CsKZrF6 (P312) by HSE06 → computed band gap E_g 8.88 eV
ZnBa2H6 (No. 164), (0001) in-plane biaxial strain of +2.4% by PBEsol → volume 13.2 Å3/atom
In3Rh2Zr3 (No. 189) by PBEsol+DMFT → max. long-lived d moment (PM state) 0.033 μB, largest equal-time local magnetic moment of any d shell 1.230 μB, m*/m_band 1.026
W2STe3 (No. 164) by r2SCAN+rVV10 → ρ 9.180 g/cm3, average nearest-neighbor distance ⟨d_NN⟩ 2.625 Å, lattice constant a 3.438 Å, unit-cell edge length c 27.65 Å, mean W-site bond distance (CN = 6) 2.647 Å
Mg5S4Se (No. 160) by r2SCAN → frequency of the lowest Γ-point optical mode (negative values denote imaginary frequencies) 45.22 1/cm
CZTS (No. 82), (001) in-plane biaxial strain of +1.2% by PBEsol → frequency of the lowest Γ-point optical mode (negative values denote imaginary frequencies) 76.49 1/cm
Al3InP2Sb2 (No. 115) by LDA (remark: without LO-TO splitting) → highest optical phonon frequency at Γ 390 1/cm
RhNaKRbH6 (No. 156) by MS1 → enthalpy of formation -0.41 eV/atom
gamma-Ge3N4 (Fd-3m), +3% uniaxial strain along [111] by PBEsol → volume 10.2 Å3/atom
NbS (P-6m2), +2% biaxial strain in the (10-10) plane, other dimensions held by PBEsol → frequency of the lowest Γ-point optical mode (negative values denote imaginary frequencies) 336.4 1/cm
GaScN2 (No. 8), +2% strain along the [010] axis, no transverse cell relaxation by PET-OMAD-S (machine-learned potential) (remark: without LO-TO splitting) → highest optical phonon frequency at Γ 672 1/cm
Ag3Rb3Sb2 (No. 166) by PET-OMat-S+D3(BJ) (machine-learned potential) → Hill shear modulus 7.86 GPa, Hill Young's modulus E_H 20.80 GPa, elastic stiffness constant C11 30.44 GPa, elastic stiffness constant C12 11.43 GPa, elastic stiffness constant C13 14.26 GPa, elastic stiffness constant C33 37.90 GPa
Rb2SeF4Br2 (No. 139) by PBEsol+D3(BJ) → direction-averaged optical dielectric constant 3.151, static refractive index n(0) averaged over directions 1.775, optical anisotropy Δn (n_e − n_o) 0.614
YAsO3 (R3m), on the lattice of InAsO3 by HSE06 → computed band gap E_g 5.62 eV
Pt2SSe (No. 115) by MN12-SX → computed direct gap E_g,dir 1.815 eV
Ti3PtB4 (Pmmm) by r2SCAN → volume 10.3 Å3/atom